Simulation summary

According to r2SCAN meta-GGA, BaSrCuO2Se in I4/mmm (+1.5% biaxial strain in the (001) plane) has a calculated bandgap energy of 0.00 eV. At the GGA-PBEsol level, SnGe3 in R3m (+1% biaxial strain in the (0001) plane) shows a D(E) averaged from about 0.2 eV below to about 0.2 eV above E_F of 0.073 states/eV per atom, an energy relative to the unstrained structure of 1.938 meV atom⁻¹ and a mean biaxial stress (tension positive) of 1.271 GPa. According to GGA-PBEsol, Mg2CdZn2Se5 in I-4m2 has a harmonic average of the effective mass of holes over crystal directions of 0.347 m₀, a Hill-averaged shear modulus G_H of 19.14 GPa, an isotropic Young's modulus in the Voigt–Reuss–Hill (VRH) scheme of 51.41 GPa, an elastic tensor component C11 of 86.57 GPa and an elastic tensor component C12 of 29.40 GPa. At the DFT-LDA level, Mg2La2Pd in I4/mmm (biaxial ε_∥ = +3%, (001) plane) shows an energy relative to the unstrained structure of 6.723 meV atom⁻¹ and a mean biaxial stress (tension positive) of 1.297 GPa. According to BEEF-vdW, Rb2PbZnF6 in Fm-3m has an E_f of -2.66 eV/atom. According to DD-PBE0, ScGaCO in P6_3mc has a calculated bandgap energy of 2.02 eV. At the GGA-PBEsol level, Sc2N in R-3m shows a polycrystalline transverse sound velocity of 3.637 km s⁻¹ and an elastic Debye temperature θ_D of 483.1 K. According to MACE-MPA-0 (machine-learned potential), Zn2Sb in P6_3/mmc has a cell volume per atom of 21.1 Å³ per atom. According to DFT-LDA, SrCa2SSe2 in Immm (remark: without LO-TO splitting) has a highest optical phonon frequency at Γ of 235 cm⁻¹. According to PET-MAD-S 1.6 (machine-learned potential), ScAg5Si in P4/mmm (remark: doubtful: it relaxed to a cell whose proportions differ from the given one's by over 8%) has an incompressibility of 80 GPa. According to MACE-MPA-0 (machine-learned potential), CdGa2GeAs4 in I-42m has an E_f of -0.21 eV/atom. According to PBEsol+DMFT, Sr2NbO4 in I4/mmm has a max. long-lived d moment (PM state) of 0.372 μB, a largest instantaneous d-shell magnetic moment of 1.494 μB and a m*/m_band of 1.410.